First-principles data

Formula  Space group  Case  Functional  Remark  Result
monoclinic hafnia  P2_1/c  chromium substituting for hafnium (Cr_Hf), in its lowest form at each charge  DD-r2SCAN  the supercell may bias an open shell's anisotropy; not checked against measurements  biaxial strain coefficient of the formation energy ((001) plane, tensile strain positive) in charge state -2, Fermi energy at the valence-band maximum -147 meV/%; rate of change of formation energy with axial tensile strain, stress applied along [100] only, charge -2, electron chemical potential at the valence band maximum -93 meV/%
alpha-quartz silicon dioxide  P3_221  carbon substituting for silicon (C_Si), in its lowest form at each charge  HSE06  the supercell may bias an open shell's anisotropy; not checked against measurements  biaxial strain coefficient of the formation energy ((001) plane, tensile strain positive) in charge state +1, Fermi energy at the valence-band maximum 66 meV/%; lowest slope of formation energy vs. tensile strain among defect orientations, uniaxial stress along [100], charge +1, Fermi level at the valence band maximum 3 meV/%; max. dE_f/dε over orientations (uniaxial stress ∥ [100], tensile ε > 0, q = +1, EF = E_VBM) 82 meV/%
magnesia  Fm-3m  mercury substituting for magnesium (Hg_Mg), in its lowest form at each charge  r2SCAN  the supercell may bias an open shell's anisotropy; not checked against measurements  minimum dE_f/dε over defect orientations for biaxial tensile strain in the (001) plane, q = +1, EF at the VBM -194 meV/%; largest (most positive) strain derivative of the formation energy among defect orientations, (001) biaxial tension, charge state +1, Fermi level at the valence band maximum -100 meV/%; lowest slope of formation energy vs. tensile strain among defect orientations, uniaxial stress along [110], charge +1, Fermi level at the valence band maximum -92 meV/%; max. dE_f/dε over orientations (uniaxial stress ∥ [110], tensile ε > 0, q = +1, EF = E_VBM) -47 meV/%
theta-aluminum oxide  -  nitrogen–vacancy complex (N_O–V_Al), in its lowest form at each charge  HSE06  the supercell may bias an open shell's anisotropy; not checked against measurements  rate of change of formation energy with (001) in-plane biaxial tensile strain at charge 0 98 meV/%; formation energy change per unit tensile strain under [100] uniaxial stress, defect charge 0 47 meV/%
beta-Si3N4  P63/m  Mg on Si's site next to interstitial O, in its lowest form at each charge  HSE06  the supercell may bias an open shell's anisotropy; not checked against measurements  biaxial strain coefficient of the formation energy ((001) plane, tensile strain positive) in charge state -1, Fermi energy at the valence-band maximum -255 meV/%; lowest slope of formation energy vs. tensile strain among defect orientations, uniaxial stress along [100], charge -1, Fermi level at the valence band maximum -102 meV/%; max. dE_f/dε over orientations (uniaxial stress ∥ [100], tensile ε > 0, q = -1, EF = E_VBM) -58 meV/%